Calculated properties

r²SCAN+D3(BJ) predicts that a Ge atom occupying an Al lattice site in AlZn2Rh4Hf (space group P4/mmm) (1 in 4) has a substitution energy of 0.82 eV.
PBEsol predicts that a P atom occupying a Se lattice site in GaZrSe (space group P4/nmm) (1 in 8) has a substitution energy of 0.62 eV.
PBEsol predicts that Ca substituting for Mg in MgCdZnO3 (space group C2/m) (1 in 6) has a substitution energy of -0.74 eV.
HSE06 predicts that a Sn atom occupying an In lattice site (site 1 of 5) in Ga3In5P8 (space group P1) (1 in 10) (remark: doubtful) has a substitution energy of 1.63 eV.
BLYP gives an Ir atom occupying a Cu lattice site (site 2 of 2) in Cu3AsSe4 (space group I-42m) (1 in 12) (remark: doubtful: it includes the strain energy of another functional's geometry) a substitution energy of 0.76 eV.
BEEF-vdW gives a Cr substitutional in BC8 Si (1 in 64) (remark: doubtful: it includes the strain energy of another functional's geometry) a substitution energy of 1.51 eV.
MACE-MPA-0+D3(BJ) (machine-learned potential) gives Zn substituting for B in AgBO2 (space group C2/m) (1 in 8) a substitution energy of 4.15 eV.
PBEsol predicts that a Pt atom occupying a Si lattice site in D03 Fe3Si (1 in 8) has a substitution energy of 2.02 eV.